Computed values

PBE predicts that the (11-20) surface of O3-NaCoO2 (R-3m) (4.4 Å film) has an electron work function of 3.48 eV.
PBE+D3(BJ) predicts that a neutral gallium-site vacancy (site 1 of 4) in trigonal ordered GaTe<sub>0.5</sub>Se<sub>0.25</sub>S<sub>0.25</sub> (P3m1) (32 atoms per supercell) has an average outward breathing displacement of the defect's nearest neighbours of -0.583 Å and a largest atomic shift in the host crystal of 1.239 Å.
PET-MAD-S 1.6 (machine-learned potential) gives rhombohedral ordered Cd<sub>0.4</sub>Hg<sub>0.2</sub>Zn<sub>0.4</sub>S (R3m) a Hill-averaged shear modulus G<sub>H</sub> of 19.89 GPa, a Young's modulus E in the Hill approximation of 53.96 GPa, a c<sub>11</sub> of 86.37 GPa, a c<sub>12</sub> of 49.79 GPa, a c<sub>13</sub> of 44.51 GPa and a c<sub>33</sub> of 118.8 GPa.
PET-OMat-S (machine-learned potential) gives hexagonal YNbN<sub>2</sub>S (P-6m2) a frequency of the lowest Γ-point optical mode (negative values denote imaginary frequencies) of 61.28 cm^-1.
PBE gives the (100) surface of WTiSi2 (Imm2) (9.3 Å film) an electronic density of states near the Fermi level (within about 0.2 eV) of 0.533 states/eV per atom.
PET-OMAD-S (machine-learned potential) gives monoclinic BiSbTe<sub>4</sub> (C2/m) a V/N of 31.4 Å³ per atom.
PBEsol gives cubic MnCo<sub>3</sub> (Pm-3m) a density ρ of 9.467 g/cm^3, an average nearest-neighbor distance of 2.431 Å, a unit-cell parameter a of 3.438 Å, a mean bond length at the Mn site for 12-fold coordination of 2.431 Å and a mean bond length at the Co site for 12-fold coordination of 2.431 Å.
LDA gives the (11-20) surface of Ga2PSb (P3m1) (4.1 Å film) an ionization potential of 5.48 eV.